Computed values

compound	symmetry	case	method	remark	result
GaSb	F-43m	Sb primary knock-on atom (PKA), struck atom bonded to 4 Ga, 15.7 eV transferred, single event, 144 atoms per cell, 0 K, initial momentum along [0.17 -1 0.01], 48° off the direction to a bonded atom, Ga lying 4.8 Å downrange at a lateral offset of 1.8 Å	r²SCAN molecular dynamics	-	potential energy relative to the perfect crystal at 862.52 fs 6.34 eV; potential energy relative to the perfect crystal at 1289.81 fs 5.03 eV
InGaAs2	-	recoiling As atom, CuAu-ordered zinc blende structure, bonded to 2 Ga and 2 In, 144-atom cell at 0 K, kicked along [1 -0.03 0.14], 47° from pointing at a bonded neighbour, on a line that passes 1.8 Å from the Ga atom 4.5 Å ahead, one trajectory after a recoil of 11.9 eV	DFT-r2SCAN	not checked against measurements	maximum potential energy along the trajectory relative to the perfect crystal 9.40 eV
HfO2	-	O primary knock-on atom (PKA), baddeleyite-type monoclinic cell, a < b < c, β = 99°, recoil atom bonded to 3 Hf, 192-atom supercell at 0 K, PKA direction [-0.48 0.21 1], 46° off the direction to a bonded neighbour, impact parameter 1.1 Å to the O atom 2.5 Å ahead, single trajectory, PKA energy 88.7 eV	r²SCAN molecular dynamics	the pseudopotentials are a few % off in the closest collision	potential energy relative to the perfect crystal at 2.41 fs 5.69 eV; potential energy relative to the perfect crystal at 3.82 fs 12.28 eV; potential energy relative to the perfect crystal at 5.65 fs 15.12 eV; potential energy relative to the perfect crystal at 8.3 fs 26.39 eV; potential energy relative to the perfect crystal at 12.55 fs 28.58 eV; potential energy relative to the perfect crystal at 18.33 fs 16.98 eV
WS2	-	S primary knock-on atom (PKA), 2H stacking, PKA with 3 bonded W, 150-atom cell, 0 K, lattice from r2SCAN+rVV10, launched along [-1 0.24 0.76 0.03] (38° from a bonded neighbour), path 0.9 Å from the S atom 3.0 Å in front, one trajectory with 20.6 eV recoil energy	HSE06 on r²SCAN geometries	not checked against measurements	maximum potential energy along the trajectory relative to the perfect crystal 16.80 eV
GaN	P63mc	recoiling Ga atom, wurtzite structure, bonded to 4 N, 192-atom cell at 0 K, kicked along [0.91 -0.22 -0.69 -1], 48° from pointing at a bonded neighbour, on a line that passes 0.9 Å from the N atom 4.5 Å ahead, one trajectory after a recoil of 29.7 eV	r²SCAN molecular dynamics	-	potential energy relative to the perfect crystal at 59.61 fs 18.98 eV; potential energy relative to the perfect crystal at 87.02 fs 22.71 eV; potential energy relative to the perfect crystal at 129.04 fs 21.33 eV; potential energy relative to the perfect crystal at 195.19 fs 19.67 eV; potential energy relative to the perfect crystal at 291.45 fs 18.06 eV; potential energy relative to the perfect crystal at 433.42 fs 17.18 eV
WSe2	-	recoiling Se atom, 2H polytype, bonded to 3 W, 150-atom cell at 0 K, at r2SCAN+rVV10's lattice, kicked along [-0.18 -0.82 1 0.12], 50° from pointing at a bonded neighbour, on a line that passes 0.8 Å from the W atom 4.1 Å ahead, one trajectory after a recoil of 51.4 eV	PBEsol on r²SCAN geometries	not checked against measurements	maximum potential energy along the trajectory relative to the perfect crystal 35.99 eV
Si2N2O	-	N primary knock-on atom (PKA), sinoite (c < b < a), bonded to 3 Si, 200-atom model, 0 K, kick ~3° from [-100], 76° from aiming at a bonded neighbour, trajectory line 0.2 Å from the N atom 3.9 Å ahead, 18.8 eV knock-on, one trajectory	HSE06 on r²SCAN geometries	not checked against measurements	maximum potential energy along the trajectory relative to the perfect crystal 17.60 eV
MoS2	-	Mo primary knock-on atom (PKA), 2H stacking, PKA with 6 bonded S, 150-atom cell, 0 K, lattice from r2SCAN+rVV10, launched along [-1 0.52 0.48 0.11] (36° from a bonded neighbour), path 0.9 Å from the Mo atom 3.0 Å in front, one trajectory with 32.6 eV recoil energy	PBEsol on r²SCAN geometries	not checked against measurements	maximum potential energy along the trajectory relative to the perfect crystal 22.88 eV
InGaZnO4	-	recoiling O atom, layered, Ga/Zn-ordered structure, axes b < a < c, bonded to 1 Ga and 3 In, 182-atom cell at 0 K, kicked along [-1 0.76 0.51], 20° from pointing at a bonded neighbour, on a line that passes 0.8 Å from the In atom 2.1 Å ahead, one trajectory after a recoil of 29.7 eV	DFT-r2SCAN	not checked against measurements; may be off, as a trajectory didn't conserve energy well; may depend on the k-points and the cell's size	maximum potential energy along the trajectory relative to the perfect crystal 19.94 eV
GaP	F-43m	recoiling P atom, bonded to 4 Ga, 144-atom cell at 0 K, kicked along [0.75 0.4 1], 54° from pointing at a bonded neighbour, on a line that passes 1.3 Å from the P atom 3.6 Å ahead, one trajectory after a recoil of 14.3 eV	DFT-r2SCAN	not checked against measurements	maximum potential energy along the trajectory relative to the perfect crystal 12.18 eV
Sb2Te3	-	recoiling Te atom, tetradymite structure, bonded to 3 Sb, 140-atom cell at 0 K, at r2SCAN+rVV10's lattice, kicked about 3° off the line of one of its bonds, towards that neighbour, 3° from pointing at a bonded neighbour, 53° from the c axis, on a line that passes 0.2 Å from the Sb atom 3.0 Å ahead, one trajectory after a recoil of 35.7 eV	r²SCAN molecular dynamics	-	potential energy relative to the perfect crystal at 882.19 fs 11.75 eV; potential energy relative to the perfect crystal at 1324.69 fs 9.62 eV
AlF3	-	F primary knock-on atom (PKA), α-AlF3, CN = 2 (Al), 176 atoms, 0 K, knock-on ~3° from [10-10], 49° from the closest bond, miss distance 0.3 Å to the F atom 5.0 Å in front, one MD run with 29.7 eV PKA energy	PBEsol on r²SCAN geometries	not checked against measurements	maximum potential energy along the trajectory relative to the perfect crystal 21.26 eV